A pair made of a boron substitutional on silicon and an interstitial hydrogen atom in hafnium(IV) silicate in I4₁/amd (charge -1, spin 1/2, about C1 symmetry, nucleus: Hf with 8 O at 2.10 to 2.35 Å, 3.41 Å from the atom with the most spin) was studied in DFT-HSE06 (remark: this charge is never the stable one), where its Voronoi spin population of the atom equals 0.019 electrons, its net s-electron spin within the atom's projector augmented-wave sphere equals 0.001 electrons, its atomic p spin population ρ_p (PAW sphere) equals 0.001 electrons and its d contribution to the site's PAW-sphere spin magnetisation equals 0.017 electrons.
Within HSE06-D3(BJ) on r²SCAN+rVV10 geometries, a 5-layer stack of InSe in AbbA BccB CaaC AbbA CaaC stacking (sites lettered from the bottom, anions in capitals) (remark: not checked against measurements) is found to have an electrostatic potential of the top vacuum region relative to the bottom one of 1.8 mV and an OOP 2D polarization (positive when pointing up) of 0.016 pC/m.
Within RPBE//rev-vdW-DF2, the reaction Al(dmap)(CH3)2* → Al(dmap)(CH3)* + CH3* on Al-terminated Ni2Al3(10-11) (dmap: 1-dimethylamino-2-propoxide) (remark: the saddle has no imaginary mode on a rigid slab) is found to have a barrier height from the adsorbed reactant to the transition state of 0.48 eV and a transition-state energy relative to the gas-phase reactant of 0.22 eV.
the reaction cyclo[CH(Si)CHCHCHCH]* → (Cp)* + Si* on Si/Ti-terminated Ti5Si3(0001) was studied in optB88-vdW//rev-vdW-DF2 (remark: the same calculation in rev-vdW-DF2 missed its lab check; the program warned about an electronic state), where its barrier height from the adsorbed reactant to the transition state equals 0.05 eV.
Within HISS, interstitial hydrogen near the interface between amorphous HfO₂ and monolayer WS₂ (6.0 Å into the amorphous HfO2 from interface 1, bonded to 1 O at charge +1, bonded to 2 Hf at charge -1) (remark: one site in one model; a metastable level in HSE06; the same calculation in HSE06 missed its lab check) is found to have an E_t − E_V (0/-1, ML WS₂) of 1.03 eV.
The band of the O-H stretch of hydrogen-bonded OH bonded to Si (the higher in wavenumber of 2 such; one mode per cell) at the reacting site before the step O-Ru(C5H5)(CO)2* + H2O → O-Ru(OH)(CO)2* + CpH (earlier: RuCpEt(CO)2 binds at O-H and loses Et as C2H6) on Q³ α-cristobalite SiO₂(101) surface (4.9 SiOH nm⁻²) (1.6 nm² cell) was studied in r²SCAN+rVV10, where its avg. bond length (stretching bonds) equals 0.972 Å, its bond-parallel Cartesian force constant k_∥ between the two bonded atoms equals 45.4 eV/Å² and its H-bond length d(H···O) equals 2.18 Å.
Zn₂SnO₄ (P₄₁₂₂) with Cl at 1.56% of the O positions and a dopant density of 7.7×10^20 cm^-3 (periodic array of neutral dopants, site beside 3 Zn and 1 Sn, at the undoped r2SCAN lattice, no spin-orbit coupling) was studied in DFT-r2SCAN (remark: not checked against measurements), where its zone-folding-corrected Fermi velocity ratio v_F(doped)/v_F(undoped band) equals 0.99, its spectral weight of the unfolded band at the Fermi surface equals 98 %, its Cl band character at E_F equals 1.0 % and its host band weight on the substitution site before doping (at the Fermi surface) equals 0.8 %.
An In atom (neighbours O at 2.13, 2.15, 2.16 and 2.32 Å; H at 1.75 Å; nearest metal Ga at 3.00 Å; 1.75 Å from the defect) at an O vacancy holding one H (charge -1; as H on metal; the missing O was bonded to 1 In, 1 Ga and 1 Zn; nearest metals Ga at 1.5 Å, Zn at 1.7 Å, In at 2.3 Å, Zn at 3.0 Å and Zn at 3.3 Å) in InGaZnO₄ in a low-density amorphous state at 5.24 g/cm³ was studied in r²SCAN ΔSCF (remark: not checked against measurements; a learned potential made the glass; it may ionize in a larger cell; metals trap two of the electrons, and in HSE06 such forms are almost never as stable as charge +1; without the cell's charged background, about 0.2 eV higher per unit of positive charge), where its In 3d binding energy relative to the average for indium in the defect-free film equals -0.48 eV.
An interstitial rhodium atom in hexagonal gallium mononitride (charge +3, atom: Rh with 6 N at 2.15 to 2.21 Å and 6 Ga at 2.32 to 2.76 Å, part of the defect) was studied in r²SCAN ΔSCF (remark: such values missed their lab check, which had only other elements; less sure, as charge may have moved towards the hole), where its ΔE_B(Rh 3d) relative to Rh_i (q = -1) equals 5.30 eV and its final-state component of the Rh 3d CLS (vs. Rh_i with q = -1) equals -0.21 eV.
Within r²SCAN+rVV10, the polar Pca2₁ phase of Hf₀.₅Zr₀.₅O₂ with 3.12 cat.% Sc and 3.12 cat.% P (stress-free, one quasi-random Hf15Zr15ScPO64 cell, uniform polarization reversal with the polar and spacer layers swapping roles) (remark: not checked against measurements) is found to have a polarization switching barrier of 88.6 meV per formula unit, a reaction energy of polarization switching, E_final − E_initial, without dopant rearrangement of -3.2 meV per formula unit and a c-axis spontaneous polarization, half the polarization change on switching of 47.7 μC cm⁻².
Within ωB97M-V/C-PCM//B3LYP-D4 with no outer waters, the displacement of 2 H₂O from aqueous [Ru(C₂O₄)(H₂O)₄] by C₂O₄²⁻ to form [Ru(C₂O₄)₂(H₂O)₂]²⁻ (ligand, in any protonation state: oxalate) (remark: the same calculation in ωB97M-V/SMD missed its lab check) is found to have a log K for binding at 25 °C of 14.8.
Within PBE0-D3(BJ)/SMD//B3LYP-D4, aqueous Si–N bond cleavage in SiF₃-NHSiF₃ (Si3N4 cluster model) by H2O with the assistance of H₃PO₄ (3 further explicit waters, etchant at 1 mol/L, associative path) (remark: this method missed its lab check; no saddle was found, so a constrained structure stands in for it) is found to have a relative Gibbs energy of TS1 (Si-O formation, 25 °C, separated reactants taken as zero) of 24.5 kJ/mol.
Within LAK on r²SCAN geometries, an O atom (bonded to 1 In and 2 Ga; 2.92 Å from the defect) at interstitial H (charge +1; as a hydroxyl; nearest metals In at 2.5 Å, In at 2.6 Å, In at 2.7 Å, Ga at 2.8 Å and Ga at 2.8 Å) in amorphous In-Ga-O with In:Ga = 1:1 (remark: such values missed their lab check; a learned potential made the glass; includes a lasting rearrangement of the glass) is found to have a ¹⁷O C_Q of 5.69 MHz.
Within r²SCAN+rVV10 on rescaled r²SCAN geometries, nitrogen trapped by the cobalt vacancy in cobalt monosilicide in P2₁3 (N next to 3 Si and 1 Co, including the vacancy's formation, N taken from N2 gas, removed Co referred to the pure element) (remark: not checked against measurements) is found to have an E_sol (no ZPE) of 3.36 eV and a dissolution energy with r2SCAN zero-point correction of 3.39 eV.
the reaction SiF3* → SiF2* + F* on Ir(100) was studied in rev-vdW-DF2 (remark: this method missed its lab check), where its barrier height from the adsorbed reactant to the transition state equals 1.23 eV.
Ru replacing Cu at the coincident-site interface formed by Al-terminated θ-CuAl₂(001) and O-terminated α-quartz SiO₂(0001) (one solute atom per 1.08 nm², matched at 3:5 surface cells, rotated by 15°, SiO2 strained by 3.5% and -0.4%) was studied in DFT-PBEsol (remark: the same calculation in r2SCAN missed its lab check; an idealized interface, with no sites tried inside the SiO2; the partner has distorted; the conductor would break within itself first; the fracture surfaces are metastable; the bare oxygen-rich face may have a lower form), where its ΔW_sep per solute atom (Rice-Wang), solute on the CuAl₂ fracture surface, negative for embrittlement equals 0.34 eV.
Within DFT-r2SCAN, an O atom (bonded to 2 In and 2 Zn; 3.15 Å from the defect) at an O vacancy holding one H (charge +1; as H on metal; the missing O was bonded to 4 In; nearest metals In at 2.0 Å, In at 2.0 Å, In at 2.3 Å, In at 3.6 Å and In at 3.6 Å) in amorphous indium gallium zinc oxide with an atomic ratio of In:Ga:Zn = 5:1:3 (remark: such values missed their lab check; a learned potential made the glass) is found to have a ¹⁷O C_Q of -1.78 MHz and an electric field gradient asymmetry parameter of 0.53.
Within r²SCAN+rVV10, an isolated slab with 8 metal-atom layers built from bulk ferroelectric Pca21 Hf₀.₅Zr₀.₅O₂ in the (110) orientation (polar axis c, Hf and Zr in alternate planes, with 1 × (O added as a peroxide) on each face per 37 Å² cell) (remark: not checked against measurements; the k-mesh can miss a band edge) is found to have an energy from the valence band maximum to the vacuum level (average of both surfaces) of 6.29 eV, an EA (average of both surfaces) of 3.13 eV and a calculated energy band gap (counting any surface states) of 3.2 eV.
a bilayer of α-In2Se3-type Al2Te3 (fourfold side down) in AbBcA CbBaC stacking (sites lettered from the bottom, anions in capitals) was studied in optB86b-vdW (remark: not checked against measurements; rough, as the gap is nearly or fully closed), where its electrostatic potential of the top vacuum region relative to the bottom one equals -2098.4 mV, its interlayer shear phonon frequency with the layers treated as rigid equals 12.1 cm⁻¹ and its interlayer breathing mode frequency in the rigid-layer approximation equals 21.0 cm⁻¹.
an MFM capacitor at V = 0 (film: Pca21 ZrO₂ (001), both electrodes: W (110)) (8 cation planes thick, bcc W strained to fit the film, abrupt single-domain model, polarization counted from cubic fluorite, with 1/2 N added for each outermost cation at its top interface, polarized toward the top interface) was studied in PBEsol on r²SCAN+rVV10 geometries (remark: not checked against measurements; includes any change in the interface's reconstruction), where its energy change on adding nitrogen to the stoichiometric interface from N₂ at 0 K, no correction applied equals -2.15 eV per N added.
Within DFT-r2SCAN, hydrogen interstitial defect in a-In-Hf-O, In/Hf = 5/1 (charge -1, as a hydroxyl whose O is bonded to Hf at 2.25 Å, In at 2.40 Å, with the next O 2.03 Å from H) (remark: a learned potential made the glass; this method's wavenumbers just missed their lab check) is found to have a harmonic O–H stretch wavenumber of 3527 cm⁻¹, an O–H bond distance of 0.977 Å and a q_Bader(H) of 0.58 e.
the aqueous oxidation of the Si-H bond of Si(SiH3)(OH)2-H (a cluster model of silicon) by H2O2 with F⁻ (3 further explicit waters, etchant at 1 mol/L, its parts already together, multistep oxidation) was studied in ωB97M-V/SMD//B3LYP-D4 (remark: this method missed its lab check; probably too high, as this functional overestimates saddles with a long O-O bond), where its effective activation Gibbs energy at 25 °C (maximum rise above the lowest preceding minimum, reactants included) equals 102.5 kJ/mol and its base-10 logarithm of the per-bond Eyring rate in s⁻¹ at 25 °C and a pre-associated etchant concentration of 1 mol L⁻¹ equals -5.2.
the gas-phase dissociative ionization e⁻ + PdCp(NH2) → Pd(NH2)⁺ + Cp + 2 e⁻ was studied in CCSD(T)//ωB97X-D3(BJ) (remark: not checked against measurements; a large triples correction), where its 0 K thermochemical limit for the reaction equals 10.45 eV.
Within DFT-r2SCAN, an ordered alloy with Pd substituting for 1 of 16 Mo atoms in molybdenum in Im3̄m (neutral Mo15Pd cell of symmetry Pm-3m, in tension along [100], other stresses relaxed) is found to have a lateral strain normal to both the tensile axis and [010] at 12.5% elongation of -3.8 % and a lateral strain normal to both the tensile axis and [010] at 15% elongation of -4.8 %.
An N atom (bonded to 2 C and Ta; N-C 1.46 Å, N-Ta 2.04 Å; one of 3 alike) of intact adsorbed Ta(NMe2)5 on bare CoSi2(111), ending in a Si-Co-Si trilayer (coverage 0.91 per nm²) was studied in r²SCAN ΔSCF on r²SCAN+rVV10 geometries (remark: not checked against measurements; at best metastable, as a reacted form is lower; the hole is probably overscreened in this small cell), where its core-level N 1s binding-energy shift (relative to N bonded to 2 C and Ta in gaseous Ta(NMe2)5, a mean over 5 such atoms, after adding the adsorbate-free surface's work function) equals 0.56 eV and its final-state (screening) part of the N 1s shift (relative to N bonded to 2 C and Ta in gaseous Ta(NMe2)5, a mean over 5 such atoms, after adding the adsorbate-free surface's work function) equals -1.63 eV.
Within DFT-r2SCAN, cubic ZnS (F-43m) doped with I on 1.56% of the S sites (4.0×10²⁰ cm⁻³) (periodic array of neutral dopants, at the undoped r2SCAN lattice, no spin-orbit coupling) (remark: not checked against measurements) is found to have a dopant scattering strength for electrons 0.81 eV from the band edge at scattering vector 0.51 Å⁻¹, as rms matrix element times cell volume of 48 eV Å³.
extra N atom on Al₃Sc(111) (Al/Sc termination) at a pre-existing N coverage of 12.1 nm⁻² (1.16 nm² cell) was studied in RPBE//rev-vdW-DF2 (remark: the same calculation in rev-vdW-DF2 missed its lab check on clean surfaces; the surface itself rearranges; the layer rearranges into a lower form than its reference; the layer has a lower arrangement that the search missed; may include a further rebuilding of the surface), where its formation energy relative to NH₃(g) and H₂(g) equals -1.18 eV and its coverage-induced change in adsorption energy from the clean surface (positive if weaker) equals -1.27 eV.
A gain peak (mostly the umbrella of CH3 bonded to three Ru) in the infrared difference spectrum (after less before, reacting groups only, field normal to the surface, 20 cm-1 line width) of the step AlMe2* → AlMe* + Me* (earlier: AlMe3 monomer dissociates at its bond to Me) on bare Ru(0001) (1.0 nm² cell) was studied in r²SCAN+rVV10 (remark: not checked against measurements; one Me had left the Al atom beforehand, which the equation doesn't show; other bonds also changed, which the equation doesn't show; the product may have lower forms), where its IR intensity gain per cell, expressed as a single line of equal peak height equals 10 km/mol.
A mercury substitutional on titanium in rutile titanium(IV) oxide in P4₂/mnm (net spin 1 μB at charge -1 and 0 μB at charge -2) was studied in DFT-r2SCAN (remark: one charge is never the lowest (negative U); depends on the cell's size; from an extrapolated curve; such values missed their lab check), where its energy released on relaxing charge state -1 from the equilibrium geometry of charge state -2 to its own equals 0.68 eV and its Huang–Rhys factor in charge state -1, starting from the geometry of charge state -2 equals 15.
a Si dangling bond (backed by three Si) with B in place of the Si near the interface of SiO2 on Si0.75Ge0.25(001) strained to Si (0.8 Å into the Si0.75Ge0.25 from interface 2) was studied in DFT-r2SCAN (remark: one site in one model; shallow levels aren't counted), where its q(E_F = E_VBM), Si₀.₇₅Ge₀.₂₅ equals 0.00 e and its favored charge state under n-type-limit conditions, E_F = E_C of Si₀.₇₅Ge₀.₂₅ equals -1 e.
Within ωB97M-V/SMD//B3LYP-D4, the H₃O⁺-promoted hydrolysis of the Si–N bond of the Si3N4 model cluster SiF₃-NHSi(OH)₃ in water (3 further explicit waters, etchant at 1 mol/L, associative path) (remark: this method missed its lab check; ωB97M-V's Si-N barriers are far below those from measured etch rates) is found to have an effective activation Gibbs energy at 25 °C (maximum rise above the lowest preceding minimum, reactants included) of 57.8 kJ/mol, a log₁₀(k_TST/s⁻¹) per bond (25 °C, [etchant] = 1 M) of 2.7 and a log k_2 (Eyring, per bond, k_2 in M⁻¹ s⁻¹, 25 °C, infinite dilution) of 2.7.
Within r²SCAN+rVV10, an individual Si atom on an uncovered InP(110) substrate is found to have a shortest distance to an P atom at the transition state of the lowest-barrier hop of 2.34 Å, a z_TS − z_top(clean) for the lowest-barrier hop of 1.22 Å, a Bader charge at the saddle point of the lowest-barrier hop of 0.33 e and a magnitude of the adatom's Hirshfeld spin moment at the transition state of the lowest-barrier hop of 0.05 μB.